First-principles data

Compound, Symmetry, Case, Functional, Remark, Result
monoclinic ZrO2, P21/c, "Nb on Zr's site next to interstitial F, charge -2, spin 1, about C1 symmetry, nucleus: O with 3 Zr at 2.15 to 2.26 Å and 1 Nb at 2.18 Å, 2.18 Å from the atom with the most spin", PBEsol on HSE06 geometries, -, isotropic hyperfine interaction with the oxygen-17 nucleus 1.49 MHz; electron–nuclear dipolar coupling constant T for ¹⁷O (A∥ = A_iso + 2T) 2.00 MHz; ¹⁷O NQCC 1.02 MHz; Voronoi spin population of the atom 0.065 electrons
monoclinic hafnium oxide, "P2_1/c, No. 14", "N interstitial defect neighboring Hf-site Nb, charge +1, spin 1/2, about C1 symmetry, nucleus: O with 1 N at 1.33 Å, 1 Nb at 2.03 Å and 2 Hf at 2.52 to 2.75 Å, part of the defect, 1.33 Å from the atom with the most spin", r2SCAN on HSE06 geometries, this charge is never the stable one; in a test radical the isotropic part was over 25% off the all-electron value, isotropic hyperfine interaction with the oxygen-17 nucleus -46.9 MHz; electron–nuclear dipolar coupling constant T for ¹⁷O (A∥ = A_iso + 2T) -59.8 MHz
α-alumina, -, "Al-site Mg neighboring Al-site C, charge +2, spin 1, about C1 symmetry, nucleus: O with 4 Al at 1.86 to 2.03 Å, 2.5 Å from the atom with the most spin", r2SCAN on HSE06 geometries, in a test radical the isotropic part was over 25% off the all-electron value, isotropic hyperfine interaction with the oxygen-17 nucleus -10.8 MHz; electron–nuclear dipolar coupling constant T for ¹⁷O (A∥ = A_iso + 2T) -10.8 MHz